Simulation summary

Q: What does the bands' velocities (r2SCAN, with PBEsol's spin-orbit correction) give for As2Lu3Se (Immm) (spin-orbit: if heavy)?
A: The ħω_p (r2SCAN, incl. any SOC correction) is 4.53 eV.

Task: estimate the the bands' velocities (r2SCAN, with PBEsol's spin-orbit correction) result for BiTeY (P4/nmm) (spin-orbit: if heavy).
Answer: ħω_p (r2SCAN, incl. any SOC correction) 2.59 eV

Q: What does the bands' velocities (r2SCAN, with PBEsol's spin-orbit correction) give for Sb4SeY5 (I4/m) (spin-orbit: if heavy)?
A: The ħω_p (r2SCAN, incl. any SOC correction) is 3.23 eV.

Q: What does the bands' velocities (r2SCAN, with PBEsol's spin-orbit correction) give for SiTa2 (I4/mcm) (spin-orbit: if heavy)?
A: The ħω_p (r2SCAN, incl. any SOC correction) is 2.93 eV.

Q: What does the bands' velocities (r2SCAN, with PBEsol's spin-orbit correction) give for Y4Te2Se3 (P-3m1) (spin-orbit: if heavy)?
A: The ħω_p (r2SCAN, incl. any SOC correction) is 2.18 eV.

Q: What does the bands' velocities (r2SCAN, with PBEsol's spin-orbit correction) give for Al4PtSi2Sr (P4/mmm) (spin-orbit: if heavy)?
A: The ħω_p (r2SCAN, incl. any SOC correction) is 3.12 eV.

Task: estimate the the bands' velocities (r2SCAN, with PBEsol's spin-orbit correction) result for B6HfScTi (P-6m2) (spin-orbit: if heavy).
Answer: ħω_p (r2SCAN, incl. any SOC correction) 5.15 eV

Q: What does the bands' velocities (r2SCAN, with PBEsol's spin-orbit correction) give for Mo3Ta (P4/mmm) (spin-orbit: if heavy)?
A: The ħω_p (r2SCAN, incl. any SOC correction) is 7.24 eV.

Q: What does the bands' velocities (r2SCAN, with PBEsol's spin-orbit correction) give for HfLu3N4 (Cmmm) (spin-orbit: if heavy)?
A: The ħω_p (r2SCAN, incl. any SOC correction) is 5.19 eV.

Task: estimate the the bands' velocities (r2SCAN, with PBEsol's spin-orbit correction) result for AsNi2Sb (Pmmn) (spin-orbit: if heavy).
Answer: ħω_p (r2SCAN, incl. any SOC correction) 6.08 eV

Q: What does the bands' velocities (r2SCAN, with PBEsol's spin-orbit correction) give for ScHfB4 (Immm) (spin-orbit: if heavy)?
A: The ħω_p (r2SCAN, incl. any SOC correction) is 5.38 eV.

Task: estimate the the bands' velocities (r2SCAN, with PBEsol's spin-orbit correction) result for PtTe (P-3m1) (spin-orbit: if heavy).
Answer: ħω_p (r2SCAN, incl. any SOC correction) 4.11 eV

Task: estimate the the bands' velocities (r2SCAN, with PBEsol's spin-orbit correction) result for CHf2N (R-3m).
Answer: ħω_p (r2SCAN, incl. any SOC correction) 6.93 eV

Q: What does the bands' velocities (r2SCAN, with PBEsol's spin-orbit correction) give for Ta3Al2C (P4132)?
A: The ħω_p (r2SCAN, incl. any SOC correction) is 1.94 eV.

Task: estimate the the bands' velocities (r2SCAN, with PBEsol's spin-orbit correction) result for HfLi2MgN7Y2Zr2 (R3m) (spin-orbit: if heavy).
Answer: ħω_p (r2SCAN, incl. any SOC correction) 2.94 eV

Task: estimate the the bands' velocities (r2SCAN, with PBEsol's spin-orbit correction) result for AlHfZn2 (P4/mmm) (spin-orbit: if heavy).
Answer: ħω_p (r2SCAN, incl. any SOC correction) 5.19 eV

Task: estimate the the bands' velocities (r2SCAN, with PBEsol's spin-orbit correction) result for MgHfTiZnAl4 (Pmm2) (spin-orbit: if heavy).
Answer: ħω_p (r2SCAN, incl. any SOC correction) 4.57 eV

Q: What does the bands' velocities (r2SCAN, with PBEsol's spin-orbit correction) give for Ac2MgIn (Fm-3m) (spin-orbit: if heavy)?
A: The ħω_p (r2SCAN, incl. any SOC correction) is 2.57 eV.

Q: What does the bands' velocities (r2SCAN, with PBEsol's spin-orbit correction) give for C4Hf2ScZr (R-3m) (spin-orbit: if heavy)?
A: The ħω_p (r2SCAN, incl. any SOC correction) is 4.39 eV.

Q: What does the bands' velocities (r2SCAN, with PBEsol's spin-orbit correction) give for AsHfSi (P4/nmm) (spin-orbit: if heavy)?
A: The ħω_p (r2SCAN, incl. any SOC correction) is 5.08 eV.

Task: estimate the the bands' velocities (r2SCAN, with PBEsol's spin-orbit correction) result for D022 Al3Hf (spin-orbit: if heavy).
Answer: ħω_p (r2SCAN, incl. any SOC correction) 4.97 eV

Q: What does the bands' velocities (r2SCAN, with PBEsol's spin-orbit correction) give for Mg2N2Ta (P63/mmc) (spin-orbit: if heavy)?
A: The ħω_p (r2SCAN, incl. any SOC correction) is 4.29 eV.

Task: estimate the the bands' velocities (r2SCAN, with PBEsol's spin-orbit correction) result for AlB2-type B2Hf (P6/mmm) (spin-orbit: if heavy).
Answer: ħω_p (r2SCAN, incl. any SOC correction) 4.63 eV

Q: What does the bands' velocities (r2SCAN, with PBEsol's spin-orbit correction) give for C3SbTh4 (R-3m) (spin-orbit: if heavy)?
A: The ħω_p (r2SCAN, incl. any SOC correction) is 3.04 eV.

Task: estimate the the bands' velocities (r2SCAN, with PBEsol's spin-orbit correction) result for Al6LuY (P4/mmm) (spin-orbit: if heavy).
Answer: ħω_p (r2SCAN, incl. any SOC correction) 5.97 eV

Q: What does the bands' velocities (r2SCAN, with PBEsol's spin-orbit correction) give for O2Sc5Tl2 (P4/mmm)?
A: The ħω_p (r2SCAN, incl. any SOC correction) is 1.99 eV.

Q: What does the bands' velocities (r2SCAN, with PBEsol's spin-orbit correction) give for Ag4LuPd4Sc (Amm2) (spin-orbit: if heavy)?
A: The ħω_p (r2SCAN, incl. any SOC correction) is 3.77 eV.

Q: What does the bands' velocities (r2SCAN, with PBEsol's spin-orbit correction) give for Zr4P3Te2 (P-3m1) (spin-orbit: if heavy)?
A: The ħω_p (r2SCAN, incl. any SOC correction) is 3.43 eV.

Q: What does the bands' velocities (r2SCAN, with PBEsol's spin-orbit correction) give for C2GaHf4Sn (P-6m2) (spin-orbit: if heavy)?
A: The ħω_p (r2SCAN, incl. any SOC correction) is 4.22 eV.

Task: estimate the the bands' velocities (r2SCAN, with PBEsol's spin-orbit correction) result for Hf6Al7 (R-3m).
Answer: ħω_p (r2SCAN, incl. any SOC correction) 2.30 eV

Task: estimate the the bands' velocities (r2SCAN, with PBEsol's spin-orbit correction) result for TiTc2Sb (Fm-3m) (spin-orbit: if heavy).
Answer: ħω_p (r2SCAN, incl. any SOC correction) 4.24 eV

Q: What does the bands' velocities (r2SCAN, with PBEsol's spin-orbit correction) give for PW (I41md)?
A: The ħω_p (r2SCAN, incl. any SOC correction) is 4.26 eV.